First-principles data

AbC BcA stacking configuration of parallel bilayer ZrSe₂, sites lettered from the bottom, anions in capitals by rev-vdW-DF2 (remark: not checked against measurements; sensitive to the choice of valence shells) -> total energy referenced to the AbC AbC stacking order 39.77 meV per unit cell, interlayer separation measured between the facing planes of atoms 3.159 Å
Ga₂Zr (Cmmm), r2SCAN structure, axes a < c < b by DFT (PBEsol) -> Sharvin conductance per unit area through the (111) plane 0.421 ×10¹⁵ S/m²
otherwise hydrogen-terminated Si(001) 2x1 surface, reaction SbH3(g) → SbH2* + H* (dissociative adsorption; SbH2 goes to the Ge atom and H to the Si atom) at the two atoms of one dimer (bare Si and bare Ge), 2.36 nm² cell by ωB97M-V//r2SCAN+rVV10 with a CCSD(T) cluster correction (remark: r2SCAN+rVV10 missed its lab check on barriers) -> ΔE‡ (from the adsorbed state) 0.44 eV, ΔE‡ measured from the infinitely separated reactants -0.41 eV, barrier for the reverse reaction 2.24 eV
oxidation by aqueous H₂O₂ of the Si–Si bond in silicon modeled as a SiH₂(OH)–SiH(SiH₃)₂ cluster, 3 further explicit waters, etchant at 1 mol/L, multistep oxidation by ωB97M-V/C-PCM//B3LYP-D4 (remark: this method missed its lab check; the change with temperature is unreliable) -> decadic logarithm of the Eyring–Polanyi rate per bond in s⁻¹ at 80 °C with etchant at 1 mol dm⁻³ -2.2
gas-phase reaction Cu(hfac)(PEt3) → Cu(hfac) + PEt3, hfac: hexafluoroacetylacetonato by a collision-limit estimate on ωB97M-V//PBE0-D3(BJ) (remark: not checked against measurements) -> upper bound on log10(k∞/s⁻¹) at 200 °C -3.3, upper bound on log10(k∞/s⁻¹) at 300 °C 0.6, upper bound on log10(k∞/s⁻¹) at 400 °C 3.3
atomic N adsorbed on bare wurtzite ZnO(10-10), coverage 0.75 per nm² by rev-vdW-DF2//r2SCAN+rVV10 (remark: not checked against measurements; a bond of the surface opens) -> adsorbate binding energy Eb (more negative = stronger binding) -2.36 eV, adsorption energy with respect to 1/2 N₂(g) 2.79 eV
low-density amorphous InGaZnO₄ (5.53 g/cm³), In atom (neighbours O at 2.10, 2.11, 2.12, 2.14 and 2.35 Å; nearest metal Zn at 2.99 Å; 4.77 Å from the defect) at an O vacancy (charge +1; the missing O was bonded to 2 In and 1 Ga; nearest metals Ga at 1.8 Å, In at 2.4 Å, In at 3.0 Å, Zn at 3.1 Å and In at 3.4 Å) by HSE06 on r2SCAN geometries (remark: not checked against measurements; a learned potential made the glass; it may ionize in a larger cell; this method's Ga and In couplings were 30 to 70% too small in two measured radicals; the isotropic part lacks core polarization; this form is never the stable one in HSE06) -> isotropic hyperfine interaction with the indium-115 nucleus 118 MHz, ¹¹⁵In hyperfine interaction along the principal axis of weakest coupling 116 MHz, ¹¹⁵In hyperfine coupling tensor principal component (intermediate in magnitude) 116 MHz, principal value of A(¹¹⁵In) with the largest magnitude 122 MHz
InI₃-loss channel in gas-phase electron ionization of (InI₃)2 yielding InI₃⁺ and 2 electrons by PBE0-D3(BJ)//ωB97X-D3(BJ) (remark: not checked against measurements) -> 0 K thermochemical threshold energy 10.15 eV
aqueous [Ir(NH3)2(H2O)4]⁴⁺, octahedral, doublet by B3LYP-D4/C-PCM with no outer waters -> O–H distance for the bond involving the most positive hydrogen atom 0.980 Å, zero-point energy (ZPE) 488.8 kJ/mol, Ir coordination number 6
amorphous oxide of Ga and Zn in the atomic ratio 5:1, O atom (bonded to 3 Ga; 2.85 Å from the defect) at an O vacancy holding two H (charge +2; as one H on metal and a hydroxyl; the missing O was bonded to 3 Ga; nearest metals Ga at 1.8 Å, Ga at 1.9 Å, Ga at 2.2 Å, Ga at 3.4 Å and Ga at 3.7 Å) by DFT (r2SCAN) (remark: not checked against measurements; a learned potential made the glass; without the cell's charged background, about 0.2 eV higher per unit of positive charge; with the core hole its sign may differ) -> O 1s XPS binding energy shift (initial-state approximation) referenced to the mean of all O sites in the defect-free film 0.83 eV, initial-state chemical shift of the O 1s XPS binding energy from the same atom's defect-free value 0.24 eV
tetragonal (P42/nmc) Hf0.5Zr0.5O2 with Gd on 12.5% of the cation sites and compensating vacancies on 3.12% of the O sites, stress-free, one quasi-random Hf14Zr14Gd4O62 cell by r2SCAN+rVV10 (remark: the tetragonal cell is distorted, and is tetragonal only on average; nearer to cubic than to tetragonal) -> effective coordination number of Gd 7.5, mean bond length at Gd sites 2.348 Å, effective coordination number of Hf 6.7, mean bond length at Hf sites 2.133 Å, effective coordination number of Zr 7.0, mean bond length at Zr sites 2.167 Å
α-cristobalite SiO2(101) with 4.9 single silanols per nm², gain peak (mostly the O-H stretch of hydrogen-bonded OH bonded to Si; the lower in wavenumber of 2 such) in the infrared difference spectrum (after less before, reacting groups only, field normal to the surface, 20 cm-1 line width) of the step O-H* + HfCp(NMe2)3 → O-Hf(C5H5)(NMe2)2* + HNMe2, 1.6 nm² cell by r2SCAN+rVV10 (remark: such values missed their lab check in r2SCAN+rVV10; the product may have lower forms) -> harmonic vibrational wavenumber ν̃ 2596 cm^-1
gaseous SnMe(OMe)3, name: trimethoxo(methyl)tin by ωB97M-V without VV10//ωB97X-D3(BJ) -> μ 0.14 D
tetragonal TiBaO₃ (P4mm), Hf-for-Ti substitution by DFT (r2SCAN) (remark: the perfect host is probably unstable at 0 K) -> dNN(Hf–O) at q = 0 2.02 Å, displacement of Hf from the lattice site in charge state 0 0.08 Å
Mo(110) with a terrace O coverage of 8.0 nm⁻², etch step *MoO + *O → MoO2(g) (the Mo is an adatom, and takes O from the terrace), 1.12 nm² cell by r2SCAN+rVV10 -> ZPE correction to Ea, referenced to the start of the path -0.04 eV
gaseous Hf(MeCp)2(OMe), name: methoxobis(methylcyclopentadienyl)hafnium by B2GP-PLYP-D3(BJ)//ωB97X-D3(BJ) (remark: not checked against measurements; more diffuse functions might bind the anion more) -> AEA 0.14 eV, VDE (anion) 0.27 eV
a parallel bilayer of InSe sliding from AbbA BccB to AbbA CaaC stacking, under a vertical pressure of 8 GPa, sites lettered from the bottom, anions in capitals by DFT (LDA) (remark: not checked against measurements) -> single-layer 2D elastic constant C11 57.5 N/m, single-layer 2D elastic constant C12 16.5 N/m
an N vacancy near the interface of SiO2 on Si3N4, 5.0 Å into the amorphous Si3N4 from interface 2, at a site bonded to 3 Si by TASK (remark: one site in one model; a metastable level in HSE06; the same calculation in HSE06 missed its lab check) -> +1/0 trap level above the valence band edge of amorphous Si₃N₄ 1.54 eV
β-Si₃N₄ (0001) with surface densities of 6.0 nm⁻² for NH₂ and 6.0 nm⁻² for NH, C atom (in C8H24N4Ta; bonded to 3 H and N; one of 8 alike) of the adsorbed product of the step N-H* + Ta(NMe2)5 → N-Ta(NMe2)4* + HNMe2, coverage 0.67 per nm² by r2SCAN ΔSCF on r2SCAN+rVV10 geometries (remark: not checked against measurements; the product may have lower forms) -> core-level C 1s binding-energy shift (relative to C bonded to 3 H and N in gaseous Ta(NMe2)5) -1.23 eV, initial-state part of the C 1s shift (relative to C bonded to 3 H and N in gaseous Ta(NMe2)5) -0.42 eV, final-state (screening) part of the C 1s shift (relative to C bonded to 3 H and N in gaseous Ta(NMe2)5) -0.81 eV
tetragonal (P42/nmc) HfO2 with Cr on 6.25% of the cation sites and compensating vacancies on 1.56% of the O sites, stress-free, one quasi-random Hf30Cr2O63 cell by r2SCAN+rVV10 (remark: this method missed its lab check; the tetragonal cell is distorted, and is tetragonal only on average; functionals disagree widely) -> average clamped static dielectric constant 61.2, lowest eigenvalue of the clamped static dielectric tensor 17.6, middle eigenvalue of the static dielectric tensor at fixed strain 35.1, largest principal static εr at constant strain 130.8
monatomic hydrogen adsorbed on the (110) facet of NiAl terminated by both Al and Ni after uptake of 8.5 chlorine adatoms per square nanometer, 0.94 nm² cell by rev-vdW-DF2 (remark: this method missed its lab check on clean surfaces) -> reaction energy of formation from gaseous H₂ 0.24 eV, adsorption energy penalty vs. the clean surface (positive = weaker binding) 0.55 eV
gas-phase ion-pair formation e⁻ + SnCl4(NHMe2) → SnCl4⁻ + HNMe2⁺ + e⁻ by ωB97M-V//ωB97X-D3(BJ) (remark: not checked against measurements) -> 0 K thermochemical threshold energy 6.60 eV
zinc blende Al0.83Sc0.17N with Gd on 4.17% of the cation sites, stress-free, one quasi-random Al38Sc8Gd2N48 cell by DFT (LDA) (remark: not checked against measurements) -> energy relative to the wurtzite-type (B4) structure 77.9 meV per formula unit
In-substituted wurtzite AlN (16.7% cation-site substitution), (0001) film at 0% biaxial strain, one quasi-random Al40In8N48 cell by r2SCAN+rVV10 (remark: the same calculation in HSE06 missed its lab check) -> theoretical electronic band gap (counting any defect levels) 3.42 eV